Relaxed structures from a DFT study of Mn substituting for Si at the coincidence interface of Si-terminated CoSi2(111) with N-terminated WC-type TaN(0001)

They can include metastable forms and reference structures, such as a clean host or a free molecule. Learned potentials proposed many of the starting structures, and made any amorphous part.

A slab (Co35MnN48Si69Ta36, net moment 2.4 μB), relaxed in r2SCAN with the first 45 atoms held:
189
Lattice="9.3964 3.255 0 -7.5171 6.51 0 0 0 36.38" pbc="T T F"
Ta 7.834 2.741 13.385
Ta 1.243 6.477 13.397
Ta -1.62 7.061 13.447
Ta -4.402 7.584 13.423
Ta 0.34 1.654 13.502
Ta 5.021 3.206 13.506
Ta 2.19 3.766 13.502
Ta -0.641 4.386 13.514
Ta -3.502 4.877 13.504
Ta 6.88 5.431 13.491
Ta 4.037 5.917 13.502
Ta 3.084 8.672 13.487
N -1.221 1.073 14.719
N 1.466 8.096 14.665
N -2.223 3.815 14.759
N 5.325 4.849 14.752
N -0.349 6.086 14.77
N -5.903 7.038 14.83
N 4.295 7.526 14.759
N -1.121 8.677 14.821
N 3.455 2.626 14.873
N 0.604 3.313 14.901
N 2.375 5.402 14.858
N -3.159 6.54 14.853
Si 0.085 7.573 15.648
Si -4.241 7.507 15.932
Si 1.646 4.193 16.083
Si -0.588 0.895 16.301
Si -2.207 4.074 16.448
Si 5.314 4.475 16.415
Si 3.679 7.435 16.369
Co -2.213 6.383 16.715
Co -6.064 6.495 16.767
Co 6.92 2.899 16.895
Co 3.489 3.047 16.857
Co 1.75 6.306 16.904
Co -0.223 3.015 17.001
Co 5.385 6.49 17.513
Si -0.274 5.268 17.642
Si -4.089 5.486 17.621
Si 1.522 8.485 17.634
Si -2.158 1.924 17.802
Si 5.203 1.877 17.822
Si 1.625 2.029 17.787
Si 3.479 5.184 17.825
N 1.542 0.548 6.513
N 6.242 2.172 6.504
N 3.427 2.716 6.516
N 0.609 3.262 6.521
N -2.211 3.803 6.524
N 8.124 4.349 6.513
N 5.307 4.887 6.523
N 2.492 5.427 6.514
N -0.333 5.969 6.507
N -3.156 6.51 6.512
N 4.364 7.598 6.52
N 1.545 8.142 6.5
Ta 3.112 1.078 7.578
Ta 0.295 1.626 7.587
Ta 7.812 2.709 7.565
Ta 4.995 3.249 7.584
Ta 2.177 3.793 7.588
Ta -0.644 4.336 7.591
Ta -3.465 4.875 7.593
Ta 6.874 5.423 7.594
Ta 4.058 5.961 7.593
Ta 1.237 6.503 7.567
Ta -1.587 7.045 7.571
Ta 3.113 8.674 7.578
N 1.546 0.539 9.144
N 6.243 2.166 9.133
N 3.429 2.708 9.148
N 8.127 4.347 9.145
N 2.493 5.413 9.145
N -0.334 5.957 9.137
N -3.154 6.499 9.143
N 1.551 8.132 9.128
N 0.609 3.253 9.155
N -2.212 3.794 9.158
N 5.308 4.878 9.156
N 4.368 7.585 9.152
Ta 7.815 2.714 10.536
Ta 1.236 6.502 10.54
Ta -1.587 7.046 10.549
Ta 3.113 1.078 10.553
Ta 0.297 1.63 10.57
Ta 4.996 3.251 10.568
Ta 2.177 3.79 10.571
Ta -0.647 4.336 10.576
Ta -3.468 4.873 10.576
Ta 6.873 5.427 10.578
Ta 4.056 5.958 10.578
Ta 3.114 8.674 10.558
N 1.54 0.534 12.001
N -1.255 1.105 11.991
N 6.249 2.165 11.976
N 3.439 2.707 12.006
N 0.612 3.267 12.024
N -2.214 3.808 12.03
N 5.311 4.867 12.024
N 2.49 5.401 11.996
N -0.342 5.971 11.979
N -3.158 6.495 11.992
N 4.35 7.582 12.02
N 1.55 8.13 11.952
Si -2.169 6.252 19.149
Si 7.144 2.968 19.21
Si -6 6.288 19.153
Si 1.557 6.268 19.192
Si -0.306 3.006 19.267
Si 3.427 3.01 19.251
Si 5.275 6.146 19.614
Co -4.086 5.131 19.861
Co 1.534 8.436 19.932
Co 1.571 1.893 20.031
Co 5.277 1.872 20.04
Co -0.327 5.187 19.956
Co 3.375 5.134 20.094
Co 7.21 5.127 20.056
Si -0.302 0.811 20.794
Si -2.179 4.092 20.782
Si 1.504 4.061 20.815
Si -4.099 7.283 20.79
Si -0.33 7.336 20.778
Si 3.383 7.358 20.782
Si 5.3 4.009 20.851
Si 1.546 1.891 22.334
Si 5.299 1.88 22.345
Si -4.096 5.147 22.254
Si -0.334 5.162 22.298
Si 1.541 8.414 22.285
Si 3.409 5.137 22.375
Si 7.182 5.142 22.358
Co -0.333 0.804 23.089
Co -2.223 4.076 23.066
Co 1.524 4.057 23.108
Co 5.298 4.056 23.122
Co -4.1 7.293 23.08
Co -0.322 7.323 23.076
Co 3.424 7.331 23.067
Si -5.979 6.223 23.849
Si -2.206 6.234 23.838
Si 1.547 6.238 23.848
Si 5.299 6.24 23.842
Si -0.359 2.98 23.851
Si 3.416 2.962 23.856
Si 7.185 2.972 23.857
Si -0.339 0.8 25.395
Si -2.215 4.06 25.383
Si 1.537 4.057 25.406
Si 5.3 4.051 25.415
Si -4.092 7.311 25.391
Si -0.332 7.314 25.385
Si 3.42 7.317 25.384
Co -2.21 6.23 26.14
Co 1.542 6.228 26.147
Co 5.301 6.228 26.145
Co -0.353 2.973 26.159
Co 3.425 2.972 26.164
Co 7.184 2.966 26.156
Co -5.971 6.218 26.157
Si 5.31 1.885 26.937
Si -4.084 5.135 26.922
Si -0.339 5.146 26.931
Si 3.424 5.149 26.93
Si 7.169 5.137 26.931
Si 1.545 8.388 26.935
Mn 1.538 1.885 26.967
Si -2.212 6.231 28.444
Si 1.54 6.225 28.448
Si -0.346 2.972 28.473
Si 3.428 2.974 28.477
Si 7.185 2.965 28.454
Si -5.973 6.218 28.473
Si 5.301 6.226 28.455
Co 5.304 1.883 29.229
Co -4.084 5.145 29.21
Co -0.337 5.143 29.223
Co 3.416 5.147 29.22
Co 7.176 5.131 29.22
Co 1.543 8.392 29.226
Co 1.541 1.884 29.266
Si -0.346 0.797 29.891
Si -2.217 4.051 29.866
Si 1.541 4.064 29.887
Si 5.293 4.059 29.873
Si -4.09 7.309 29.889
Si -0.337 7.311 29.882
Si 3.43 7.315 29.867

A slab (Co35MnN48Si69Ta36, net moment 2.6 μB), relaxed in r2SCAN with the first 45 atoms held:
189
Lattice="9.3964 3.255 0 -7.5171 6.51 0 0 0 36.38" pbc="T T F"
Ta 7.834 2.741 13.385
Ta 1.243 6.477 13.397
Ta -1.62 7.061 13.447
Ta -4.402 7.584 13.423
Ta 0.34 1.654 13.502
Ta 5.021 3.206 13.506
Ta 2.19 3.766 13.502
Ta -0.641 4.386 13.514
Ta -3.502 4.877 13.504
Ta 6.88 5.431 13.491
Ta 4.037 5.917 13.502
Ta 3.084 8.672 13.487
N -1.221 1.073 14.719
N 1.466 8.096 14.665
N -2.223 3.815 14.759
N 5.325 4.849 14.752
N -0.349 6.086 14.77
N -5.903 7.038 14.83
N 4.295 7.526 14.759
N -1.121 8.677 14.821
N 3.455 2.626 14.873
N 0.604 3.313 14.901
N 2.375 5.402 14.858
N -3.159 6.54 14.853
Si 0.085 7.573 15.648
Si -4.241 7.507 15.932
Si 1.646 4.193 16.083
Si -0.588 0.895 16.301
Si -2.207 4.074 16.448
Si 5.314 4.475 16.415
Si 3.679 7.435 16.369
Co -2.213 6.383 16.715
Co -6.064 6.495 16.767
Co 6.92 2.899 16.895
Co 3.489 3.047 16.857
Co 1.75 6.306 16.904
Co -0.223 3.015 17.001
Co 5.385 6.49 17.513
Si -0.274 5.268 17.642
Si -4.089 5.486 17.621
Si 1.522 8.485 17.634
Si -2.158 1.924 17.802
Si 5.203 1.877 17.822
Si 1.625 2.029 17.787
Si 3.479 5.184 17.825
N 1.542 0.548 6.513
N 6.242 2.172 6.504
N 3.427 2.716 6.516
N 0.609 3.262 6.521
N -2.211 3.803 6.524
N 8.124 4.349 6.513
N 5.307 4.886 6.523
N 2.492 5.427 6.514
N -0.333 5.969 6.507
N -3.156 6.51 6.512
N 4.364 7.598 6.52
N 1.545 8.142 6.5
Ta 3.112 1.078 7.578
Ta 0.295 1.626 7.587
Ta 7.812 2.709 7.564
Ta 4.995 3.249 7.584
Ta 2.177 3.792 7.588
Ta -0.644 4.336 7.591
Ta -3.465 4.875 7.592
Ta 6.874 5.423 7.594
Ta 4.058 5.961 7.593
Ta 1.237 6.503 7.567
Ta -1.587 7.045 7.571
Ta 3.113 8.674 7.578
N 1.546 0.539 9.144
N 6.243 2.166 9.133
N 3.429 2.708 9.148
N 8.127 4.347 9.144
N 2.493 5.413 9.145
N -0.334 5.957 9.137
N -3.154 6.499 9.143
N 1.551 8.132 9.128
N 0.609 3.253 9.154
N -2.212 3.794 9.157
N 5.308 4.878 9.156
N 4.368 7.585 9.152
Ta 7.815 2.714 10.536
Ta 1.236 6.502 10.54
Ta -1.587 7.046 10.549
Ta 3.113 1.078 10.553
Ta 0.297 1.63 10.57
Ta 4.996 3.251 10.568
Ta 2.177 3.79 10.571
Ta -0.647 4.336 10.576
Ta -3.468 4.873 10.576
Ta 6.873 5.427 10.578
Ta 4.056 5.958 10.578
Ta 3.114 8.673 10.558
N 1.54 0.534 12.001
N -1.255 1.105 11.991
N 6.249 2.165 11.976
N 3.439 2.707 12.006
N 0.612 3.267 12.024
N -2.214 3.808 12.03
N 5.311 4.867 12.024
N 2.49 5.401 11.996
N -0.342 5.971 11.979
N -3.158 6.495 11.992
N 4.35 7.582 12.02
N 1.55 8.13 11.952
Si -2.169 6.252 19.149
Si 3.427 3.011 19.249
Si 7.142 2.968 19.21
Si -5.999 6.288 19.152
Si 1.558 6.27 19.192
Si -0.305 3.006 19.268
Si 5.275 6.146 19.614
Co -4.085 5.13 19.861
Co 1.533 8.439 19.932
Co 1.573 1.893 20.032
Co 5.276 1.872 20.04
Co -0.325 5.188 19.956
Co 3.374 5.135 20.094
Co 7.209 5.127 20.058
Si -0.302 0.812 20.794
Si -2.177 4.092 20.784
Si 1.504 4.06 20.816
Si -4.1 7.284 20.789
Si -0.33 7.336 20.778
Si 3.383 7.361 20.78
Si 5.298 4.008 20.851
Si 1.546 1.895 22.337
Si 5.299 1.883 22.345
Si -4.091 5.145 22.256
Si -0.335 5.162 22.299
Si 1.541 8.418 22.284
Si 3.408 5.142 22.375
Si 7.181 5.143 22.362
Co -0.336 0.809 23.087
Co -2.218 4.073 23.068
Co 1.524 4.063 23.107
Co 5.294 4.057 23.122
Co -4.096 7.292 23.076
Co -0.323 7.325 23.074
Co 3.424 7.337 23.064
Si 3.409 2.96 23.85
Si -5.979 6.235 23.843
Si -2.205 6.234 23.834
Si 1.547 6.242 23.842
Si 5.299 6.241 23.837
Si -0.349 2.979 23.873
Si 7.184 2.975 23.852
Si -0.339 0.807 25.389
Si -2.215 4.064 25.378
Si 1.541 4.059 25.4
Si 5.305 4.058 25.414
Si -4.096 7.318 25.386
Si -0.334 7.315 25.386
Si 3.423 7.321 25.376
Co -5.974 6.233 26.143
Co -2.215 6.233 26.138
Co 1.546 6.234 26.143
Co 5.301 6.233 26.142
Co -0.34 2.975 26.175
Co 3.42 2.973 26.152
Co 7.186 2.97 26.154
Si 1.54 1.889 26.943
Si 5.303 1.889 26.931
Si -4.092 5.144 26.916
Si -0.335 5.146 26.934
Si 3.419 5.144 26.925
Si 7.18 5.144 26.935
Si 1.548 8.401 26.93
Si 3.435 2.973 28.448
Si -5.968 6.226 28.443
Si -2.222 6.244 28.44
Si 1.545 6.241 28.444
Si 5.292 6.226 28.445
Mn -0.336 2.974 28.541
Si 7.173 2.963 28.451
Co 1.57 1.877 29.227
Co 5.302 1.887 29.229
Co -4.099 5.145 29.204
Co 3.425 5.149 29.214
Co 7.154 5.127 29.221
Co -0.34 5.177 29.219
Co 1.547 8.396 29.219
Si -0.337 0.776 29.842
Si -2.241 4.076 29.829
Si 1.567 4.077 29.839
Si 5.288 4.052 29.874
Si -4.083 7.304 29.873
Si -0.332 7.329 29.876
Si 3.423 7.314 29.859

A slab (Co35MnN48Si69Ta36, net moment 3.8 μB), relaxed in r2SCAN with the first 45 atoms held:
189
Lattice="9.3964 3.255 0 -7.5171 6.51 0 0 0 36.38" pbc="T T F"
Ta 7.834 2.741 13.385
Ta 1.243 6.477 13.397
Ta -1.62 7.061 13.447
Ta -4.402 7.584 13.423
Ta 0.34 1.654 13.502
Ta 5.021 3.206 13.506
Ta 2.19 3.766 13.502
Ta -0.641 4.386 13.514
Ta -3.502 4.877 13.504
Ta 6.88 5.431 13.491
Ta 4.037 5.917 13.502
Ta 3.084 8.672 13.487
N -1.221 1.073 14.719
N 1.466 8.096 14.665
N -2.223 3.815 14.759
N 5.325 4.849 14.752
N -0.349 6.086 14.77
N -5.903 7.038 14.83
N 4.295 7.526 14.759
N -1.121 8.677 14.821
N 3.455 2.626 14.873
N 0.604 3.313 14.901
N 2.375 5.402 14.858
N -3.159 6.54 14.853
Si 0.085 7.573 15.648
Si -4.241 7.507 15.932
Si 1.646 4.193 16.083
Si -0.588 0.895 16.301
Si -2.207 4.074 16.448
Si 5.314 4.475 16.415
Si 3.679 7.435 16.369
Co -2.213 6.383 16.715
Co -6.064 6.495 16.767
Co 6.92 2.899 16.895
Co 3.489 3.047 16.857
Co 1.75 6.306 16.904
Co -0.223 3.015 17.001
Co 5.385 6.49 17.513
Si -0.274 5.268 17.642
Si -4.089 5.486 17.621
Si 1.522 8.485 17.634
Si -2.158 1.924 17.802
Si 5.203 1.877 17.822
Si 1.625 2.029 17.787
Si 3.479 5.184 17.825
N 1.542 0.548 6.513
N 6.242 2.172 6.504
N 3.427 2.716 6.516
N 0.609 3.262 6.521
N -2.211 3.803 6.524
N 8.124 4.349 6.513
N 5.307 4.886 6.523
N 2.492 5.427 6.514
N -0.333 5.969 6.507
N -3.156 6.51 6.512
N 4.364 7.598 6.519
N 1.545 8.142 6.5
Ta 3.112 1.078 7.578
Ta 0.295 1.626 7.587
Ta 7.812 2.709 7.564
Ta 4.995 3.249 7.584
Ta 2.177 3.792 7.588
Ta -0.644 4.336 7.591
Ta -3.465 4.875 7.592
Ta 6.874 5.423 7.594
Ta 4.058 5.961 7.593
Ta 1.237 6.503 7.567
Ta -1.587 7.045 7.571
Ta 3.113 8.674 7.578
N 1.546 0.539 9.144
N 6.243 2.166 9.133
N 3.429 2.708 9.148
N 8.127 4.347 9.144
N 2.493 5.413 9.145
N -0.334 5.957 9.137
N -3.154 6.499 9.143
N 1.551 8.132 9.128
N 0.609 3.253 9.155
N -2.212 3.794 9.157
N 5.308 4.878 9.156
N 4.368 7.585 9.152
Ta 7.815 2.714 10.536
Ta 1.236 6.502 10.54
Ta -1.587 7.046 10.549
Ta 3.113 1.078 10.553
Ta 0.297 1.63 10.57
Ta 4.996 3.251 10.568
Ta 2.177 3.79 10.571
Ta -0.647 4.336 10.576
Ta -3.468 4.873 10.576
Ta 6.873 5.427 10.578
Ta 4.056 5.958 10.578
Ta 3.114 8.673 10.558
N 1.54 0.534 12.001
N -1.255 1.105 11.991
N 6.249 2.165 11.976
N 3.439 2.707 12.006
N 0.612 3.267 12.024
N -2.214 3.808 12.03
N 5.311 4.867 12.024
N 2.49 5.401 11.996
N -0.342 5.971 11.979
N -3.158 6.495 11.992
N 4.35 7.582 12.02
N 1.55 8.13 11.952
Si -2.167 6.252 19.149
Si 3.428 3.012 19.249
Si 7.144 2.969 19.21
Si -5.999 6.289 19.151
Si 1.559 6.271 19.192
Si -0.304 3.007 19.265
Si 5.28 6.148 19.615
Co -4.084 5.133 19.865
Co 1.535 8.44 19.933
Co 1.573 1.894 20.03
Co 5.277 1.873 20.041
Co -0.324 5.188 19.954
Co 3.378 5.138 20.093
Co 7.212 5.126 20.058
Si -0.298 0.813 20.796
Si -2.174 4.093 20.784
Si 1.507 4.062 20.817
Si -4.1 7.287 20.791
Si -0.328 7.337 20.779
Si 3.385 7.361 20.784
Si 5.3 4.01 20.852
Si 1.549 1.895 22.332
Si 5.301 1.884 22.346
Si -4.091 5.148 22.26
Si -0.331 5.165 22.296
Si 1.542 8.417 22.286
Si 3.411 5.144 22.372
Si 7.182 5.145 22.361
Co -0.335 0.807 23.09
Co -2.216 4.077 23.07
Co 1.528 4.064 23.103
Co 5.296 4.058 23.125
Co -4.095 7.295 23.081
Co -0.321 7.328 23.079
Co 3.425 7.337 23.071
Si -0.346 2.979 23.847
Si 3.41 2.962 23.849
Si -5.979 6.235 23.844
Si -2.203 6.237 23.835
Si 1.548 6.242 23.842
Si 5.302 6.243 23.838
Si 7.185 2.976 23.856
Si -0.335 0.804 25.394
Si -2.213 4.067 25.381
Si 1.542 4.061 25.395
Si 5.307 4.06 25.415
Si -4.094 7.316 25.387
Si -0.334 7.321 25.386
Si 3.427 7.32 25.383
Co -0.338 2.975 26.148
Co -5.97 6.23 26.148
Co -2.213 6.236 26.141
Co 1.546 6.235 26.143
Co 5.308 6.237 26.147
Co 3.421 2.973 26.151
Co 7.186 2.974 26.162
Si 1.543 1.894 26.913
Si 5.302 1.89 26.935
Si -4.09 5.147 26.922
Si -0.328 5.143 26.906
Si 3.419 5.144 26.906
Si 7.184 5.147 26.93
Si 1.55 8.398 26.934
Si -5.968 6.227 28.449
Si -2.221 6.23 28.442
Si 5.306 6.239 28.449
Si -0.338 2.973 28.462
Si 3.427 2.975 28.463
Si 7.184 2.976 28.458
Si 1.544 6.237 28.46
Co 1.549 1.872 29.184
Co 5.321 1.875 29.22
Co -4.093 5.147 29.214
Co 7.161 5.139 29.214
Co -0.352 5.152 29.177
Co 3.439 5.159 29.177
Co 1.549 8.421 29.218
Si -0.332 0.822 29.86
Si -2.213 4.063 29.854
Si 5.288 4.053 29.857
Si -4.09 7.314 29.86
Si -0.321 7.304 29.858
Si 3.426 7.316 29.855
Mn 1.545 4.063 30.137
